DFT results

We ran BEEF-vdW on tetragonal ZrTaNbN (space group P4mm, No. 99) ((1+1) SL) and found that its density of electronic states g(E) within roughly 0.4 eV on either side of the Fermi level is 0.745 states/eV per atom.

When hexagonal ZnPd₃ (space group P6₃/mmc, No. 194) is calculated with HSE06, the density of electronic states g(E) within roughly 0.4 eV on either side of the Fermi level is 0.592 states/eV per atom.

When monoclinic Na₂TiCrSe₄ (space group P2/m, No. 10) is calculated with r²SCAN, the density of electronic states g(E) within roughly 0.4 eV on either side of the Fermi level is 0.340 states/eV per atom, the spin polarization ratio near the Fermi energy is 97.87 % and the maximum atom-resolved spin moment is 3.327 μB.

We ran LDA on trigonal In₂Ga₂N₃As (space group P3m1, No. 156) and found that its density of electronic states g(E) within roughly 0.4 eV on either side of the Fermi level is 0.082 states/eV per atom.

When PdPtSi (space group P63mc) is calculated with LDA, the density of electronic states g(E) within roughly 0.4 eV on either side of the Fermi level is 0.300 states/eV per atom.

When orthorhombic ScCu₂Ag₃ (space group Imm2, No. 44) is calculated with MS-PBEl, the density of electronic states g(E) within roughly 0.4 eV on either side of the Fermi level is 0.531 states/eV per atom.

We ran r²SCAN on orthorhombic FeNiZn₄CdAg (space group Pmm2, No. 25) ((2+2) SL) and found that its density of electronic states g(E) within roughly 0.4 eV on either side of the Fermi level is 0.414 states/eV per atom, its spin polarization ratio near the Fermi energy is -21.47 % and its maximum atom-resolved spin moment is 2.726 μB.

When post-perovskite CaIrO₃ is calculated with PBEsol, the density of electronic states g(E) within roughly 0.4 eV on either side of the Fermi level is 0.501 states/eV per atom and the maximum atom-resolved spin moment is 0.205 μB.

We ran revTPSS on LaFeAl3 (space group Pm-3m) and found that its density of electronic states g(E) within roughly 0.4 eV on either side of the Fermi level is 0.361 states/eV per atom.

When tetragonal MnCoFe₂ (space group P4/mmm, No. 123) ((1+1) SL) is calculated with PBEsol+SOC, the density of electronic states g(E) within roughly 0.4 eV on either side of the Fermi level is 1.184 states/eV per atom, the maximum atom-resolved spin moment is 2.283 μB and the magnitude of the largest atomic orbital magnetic moment is 0.069 μB.

We ran HSE06 on tetragonal SrNiPdGaSi (space group P4/nmm, No. 129) ((1+1) SL) and found that its density of electronic states g(E) within roughly 0.4 eV on either side of the Fermi level is 0.438 states/eV per atom.

When tetragonal AgCu₂I₄ (space group P-42m, No. 111) is calculated with vdW-DF3-opt2, the density of electronic states g(E) within roughly 0.4 eV on either side of the Fermi level is 0.774 states/eV per atom.

When Cr3Si (space group Pm-3n) is calculated with HSE06, the density of electronic states g(E) within roughly 0.4 eV on either side of the Fermi level is 0.449 states/eV per atom.

When L12 ZrIr3 (space group Pm-3m) is calculated with r²SCAN, the density of electronic states g(E) within roughly 0.4 eV on either side of the Fermi level is 0.696 states/eV per atom.

When tetragonal Ta₄MoWFe₂ (space group P4/mmm, No. 123) ((2+2) SL) is calculated with LDA, the density of electronic states g(E) within roughly 0.4 eV on either side of the Fermi level is 0.745 states/eV per atom, the spin polarization ratio near the Fermi energy is 10.48 % and the orbital magnetic moment of the most magnetic element is 0.047 μB.

When tetragonal Fe₄MnCoPt₄Ni₂ (space group P4mm, No. 99) ((2+2) SL) is calculated with PBEsol, the density of electronic states g(E) within roughly 0.4 eV on either side of the Fermi level is 0.979 states/eV per atom, the spin polarization ratio near the Fermi energy is -39.30 % and the maximum atom-resolved spin moment is 3.321 μB.

We ran PBEsol on L12 TiZn₃ and found that its density of electronic states g(E) within roughly 0.4 eV on either side of the Fermi level is 0.719 states/eV per atom.

When trigonal Au₂InSn (space group P-3m1, No. 164) ((2+2) SL) is calculated with HSE06, the density of electronic states g(E) within roughly 0.4 eV on either side of the Fermi level is 0.298 states/eV per atom.

When Zn2CrWN4 (space group P3m1) (1 + 1 superlattice) is calculated with SOGGA, the density of electronic states g(E) within roughly 0.4 eV on either side of the Fermi level is 0.132 states/eV per atom.

We ran r²SCAN on orthorhombic AgSb (space group Pmma, No. 51) and found that its density of electronic states g(E) within roughly 0.4 eV on either side of the Fermi level is 0.347 states/eV per atom.

We ran r²SCAN on tetragonal LaPt₄ (space group I4/mmm, No. 139) and found that its density of electronic states g(E) within roughly 0.4 eV on either side of the Fermi level is 1.024 states/eV per atom.

We ran WC on Ca2SnPbAsP (space group P4mm) (1 + 1 superlattice) and found that its density of electronic states g(E) within roughly 0.4 eV on either side of the Fermi level is 0.242 states/eV per atom.

We ran WC on Fe3Co3Pt2 (space group P21/m) (2 + 2 superlattice) and found that its density of electronic states g(E) within roughly 0.4 eV on either side of the Fermi level is 1.170 states/eV per atom, its spin polarization ratio near the Fermi energy is -23.90 % and its maximum atom-resolved spin moment is 2.503 μB.

We ran LDA on orthorhombic Zr₂WSiGe (space group Pmc2₁, No. 26) ((2+2) SL) and found that its density of electronic states g(E) within roughly 0.4 eV on either side of the Fermi level is 0.372 states/eV per atom.

We ran TASK on tetragonal MoWIrCo (space group P4/mmm, No. 123) ((2+2) SL) and found that its density of electronic states g(E) within roughly 0.4 eV on either side of the Fermi level is 0.556 states/eV per atom.

We ran HSE06 on tetragonal Mg₂YGe₂ (space group I4/mmm, No. 139) and found that its density of electronic states g(E) within roughly 0.4 eV on either side of the Fermi level is 0.341 states/eV per atom.

When orthorhombic CrMnAs₂ (space group Pmn2₁, No. 31) is calculated with HSE12, the density of electronic states g(E) within roughly 0.4 eV on either side of the Fermi level is 0.250 states/eV per atom, the spin polarization ratio near the Fermi energy is -26.10 % and the maximum atom-resolved spin moment is 3.750 μB.

When monoclinic Fe₃CoPt₂ (space group P2/m, No. 10) is calculated with r²SCAN, the density of electronic states g(E) within roughly 0.4 eV on either side of the Fermi level is 0.496 states/eV per atom, the spin polarization ratio near the Fermi energy is -49.43 % and the maximum atom-resolved spin moment is 3.111 μB.

We ran PBEsol on beta-MoGe2 (space group I4/mmm) and found that its density of electronic states g(E) within roughly 0.4 eV on either side of the Fermi level is 0.259 states/eV per atom.

We ran r2SCAN-L on hexagonal SnAu (space group P6/mmm, No. 191) ((3+3) SL) and found that its density of electronic states g(E) within roughly 0.4 eV on either side of the Fermi level is 0.446 states/eV per atom.

When YScAu2Cd2 (space group P4mm) (2 + 2 superlattice) is calculated with r²SCAN, the density of electronic states g(E) within roughly 0.4 eV on either side of the Fermi level is 0.472 states/eV per atom.

We ran HSE06 on tetragonal Pt₃Mg₂In (space group P4/mmm, No. 123) and found that its density of electronic states g(E) within roughly 0.4 eV on either side of the Fermi level is 0.231 states/eV per atom.